DD-RSH-CAM predicts that hafnium-site potassium (K_Hf) in 1T-HfS2 has an ε(+1/-1) − E_v of 0.87 eV and an E_c − ε(+1/-1) of 1.19 eV.
r2SCAN+rVV10 predicts that an adatom of F on free-standing monolayer GeSe (puckered) (remark: such values missed their lab check) has an ε(+1/-1) − E_v of 0.52 eV, an E_c − ε(+1/-1) of 1.09 eV and an absolute (+1/-1) transition level (vacuum level = 0) of -4.47 eV.
r2SCAN meta-GGA predicts that La on Zr's site in ZrSiO4 (I41/amd) (net spin 2 μB at charge +1 and 1 μB at charge 0) (remark: less sure for a partly filled level; one charge would lose its carrier to a band; depends on the cell's size; this method missed its lab check) has an ε(+1/0) − E_v of -0.11 eV and an E_c − ε(+1/0) of 5.35 eV.
HSE06 hybrid DFT predicts that a magnesium–nitrogen defect pair (Mg_Si–N_O) in alpha-quartz SiO2 (in its lowest form at each charge) (remark: its two charges lie on unlike sites or axes; not checked against measurements) has an ε(+1/0) − E_v of 2.40 eV.
r2SCAN+rVV10 on r2SCAN geometries gives interstitial Ti in amorphous SiO2 (mean over cells' lowest sites) (remark: not checked against measurements; a learned potential made the glass) an ε(+3/+2) − E_v of 1.14 eV, an ε(+2/+1) − E_v of 2.31 eV and an ε(+1/0) − E_v of 3.94 eV.
HISS predicts that Mo on Ga's site in zinc-blende GaAs (F-43m) (net spin 1 μB at charge 0 and 0 μB at charge -1) (remark: the spin is unsure; this method missed its lab check) has an ε(0/-1) − E_v of 1.46 eV and an E_c − ε(0/-1) of 0.26 eV. Measurements on GaAs (F-43m) find a defect level below the conduction band of 0.806 eV (for Mo, acceptor, substitutional, Ga site uncertain, luminescence).
HISS gives a missing gallium atom (V_Ga) in GaP (net spin 2 μB at charge -1 and 1 μB at charge -2) (remark: this method missed its lab check) an ε(-1/-2) − E_v of 1.08 eV and an E_c − ε(-1/-2) of 1.46 eV.
DD-RSH-CAM + a hydrogenic model with r2SCAN's band mass gives selenium-site nitrogen (N_Se) in paraguanajuatite (Bi2Se3) (on the 6c site with 3 Bi neighbours at a mean 2.85 Å) (remark: spin-orbit coupling matters here, and is left out; this method missed its lab check) an ε(0/-1) − E_v of 0.00 eV and an E_c − ε(0/-1) of 0.75 eV.
rev-vdW-DF2 predicts that Co_Mo–V_Se complex in free-standing monolayer 2H-MoSe2 (remark: such values missed their lab check) has an ε(-1/-2) − E_v of 1.69 eV, an E_c − ε(-1/-2) of -0.20 eV and an absolute (-1/-2) transition level (vacuum level = 0) of -3.84 eV.
DD-PBE0 on r2SCAN geometries gives interstitial Ir in amorphous La2Hf2O7 (mean over cells' lowest sites) (remark: not checked against measurements; a learned potential made the glass) an ε(+3/+2) − E_v of 2.17 eV, an ε(+2/+1) − E_v of 2.61 eV and an ε(+1/-1) − E_v of 3.49 eV.
HSE06 hybrid DFT gives zinc-site antimony (Sb_Zn) in ordered Mg0.25Zn0.75Se (P-43m, #215) (an ordered alloy) (remark: a charge may not be stable; the host's gap may be too narrow) an ε(+3/+2) − E_v of 0.02 eV and an E_c − ε(+3/+2) of 2.62 eV.
DD-RSH-CAM gives interstitial Mo in stibnite Sb2S3 (Pnma) (remark: a lower state may be missing; less sure for a partly filled d or f shell; a charge may not be stable; an unsure finite-size correction; this method missed its lab check) an ε(+6/+5) − E_v of 0.24 eV and an E_c − ε(+6/+5) of 1.58 eV.
HSE06 hybrid DFT predicts that a nitrogen–nitrogen defect pair (N_O–N_O) in monoclinic HfO2 (in its lowest form at each charge) (remark: not checked against measurements) has an ε(+4/+3) − E_v of 1.35 eV.
dielectric-dependent range-separated hybrid r2SCAN gives Zr on Mo's site beside O on S's site in free-standing monolayer 2H-MoS2 (remark: such values missed their lab check) an ε(+1/0) − E_v of 0.24 eV, an E_c − ε(+1/0) of 2.52 eV, an absolute (+1/0) transition level (vacuum level = 0) of -6.42 eV, an ε(0/-1) − E_v of 1.20 eV, an E_c − ε(0/-1) of 1.55 eV and an absolute (0/-1) transition level (vacuum level = 0) of -5.45 eV.
HSE06 hybrid DFT gives tin-site scandium (Sc_Sn) in rutile SnO2 (P4_2/mnm, #136) (net spin 2 μB at charge +1 and 1 μB at charge 0) an ε(+1/0) − E_v of 0.32 eV and an E_c − ε(+1/0) of 2.54 eV.
r2SCAN+rVV10 with HSE06 band edges predicts that cadmium-site phosphorus (P_Cd) in ordered Mg0.75Cd0.25Te (P-43m, #215) (an ordered alloy) (remark: spin-orbit coupling matters here, and is left out; a charge may not be stable; the host's gap may be too narrow) has an ε(+2/+1) − E_v of 0.19 eV, an E_c − ε(+2/+1) of 2.56 eV, an ε(+1/0) − E_v of 1.52 eV, an E_c − ε(+1/0) of 1.24 eV, an ε(0/-1) − E_v of 1.56 eV and an E_c − ε(0/-1) of 1.19 eV.
HSE06 hybrid DFT predicts that a lanthanum–vacancy defect pair (La_Al–V_O) in α-Al2O3 (net spin 0 μB at charge +2 and 1 μB at charge +1, in a metastable form at charge +2) has an ε(+2/+1) − E_v of 3.87 eV and an E_c − ε(+2/+1) of 4.24 eV.
r2SCAN with HSE06 band edges predicts that chromium at an interstitial site (Cr_i) in YAG (Y3Al5O12) (remark: a lower state may be missing; less sure for a partly filled d or f shell; the host's gap may be too narrow) has an ε(+2/+1) − E_v of 4.52 eV, an E_c − ε(+2/+1) of 1.73 eV, an ε(+1/0) − E_v of 6.05 eV and an E_c − ε(+1/0) of 0.20 eV.
r2SCAN+rVV10 with HSE06 band edges gives silicon at an interstitial site (Si_i) in galena (PbS) (remark: a lower state may be missing; spin-orbit coupling matters here, and is left out; this method missed its lab check) an ε(+4/+2) − E_v of 0.56 eV and an E_c − ε(+4/+2) of 0.24 eV.
HSE06 hybrid DFT gives a nitrogen–tin defect pair (N_Ge–Sn_Ge) in Ge (net spin 0 μB at charge +1 and 1 μB at charge 0) an ε(+1/0) − E_v of 0.35 eV and an E_c − ε(+1/0) of 0.44 eV.
G0W0 from r2SCAN + r2SCAN+rVV10 relaxation energies gives carbon at an interstitial site (C_i) in ordered GeSe0.25S0.75 (P-1, #2) (an ordered alloy) (remark: a lower state may be missing; a charge may not be stable; not converged with the cell's size; not checked against measurements) an ε(+2/+1) − E_v of 0.38 eV and an ε(+1/0) − E_v of 0.50 eV.
HSE06 hybrid DFT predicts that fluorine at an interstitial site (F_i) in cubic ZnS (remark: a lower state may be missing; the host's gap may be too narrow; this method missed its lab check) has an ε(+1/-1) − E_v of 0.61 eV and an E_c − ε(+1/-1) of 2.77 eV.
r2SCAN with HSE06 band edges gives carbon-site palladium (Pd_C) in Si2CN4 (Aea2, #41) (remark: less sure for a partly filled d or f shell; a charge may not be stable; the carriers may be the host's own; the host's gap may be too narrow) an ε(+2/+1) − E_v of 0.00 eV and an E_c − ε(+2/+1) of 5.77 eV.
DD-r2SCAN gives C on O's site in hexagonal La2O3 (P-3m1) (net spin 1 μB at charge +3 and 2 μB at charge +2, in a metastable form at charge +3) (remark: one charge is never the lowest (negative U)) an ε(+3/+2) − E_v of 2.33 eV and an E_c − ε(+3/+2) of 3.70 eV.